First-principles data

GGA-PBE run on Ti4O5 in I4/m finished: a = 6.641 angstrom, cell length c = 4.177 angstrom, density ρ = 4.895 g/cm³, mean nearest-neighbour (NN) spacing = 2.048 angstrom; vs lab value: a = 6.594 Å (ordered tetragonal superstructure, long annealed at 700 and 400 C)
GGA-PBE run on GaAlNSb in Pmc21 finished: density ρ = 5.145 g/cm³, mean nearest-neighbour (NN) spacing = 2.152 angstrom, a = 3.294 angstrom, lattice constant b = 6.994 angstrom, cell length c = 6.513 angstrom, average of the 4 shortest interatomic distances from the Sb site = 2.759 angstrom
GGA-PBEsol run on ordered Hg0.5Mg0.5Se in P3m1 (remark: without LO-TO splitting) finished: top zone-centre optical mode = 270 1/cm
HSE06@PBE run on SrSn3O4 in Cm, keeping the CdSn3O4 lattice finished: calculated band-gap energy = 1.32 eV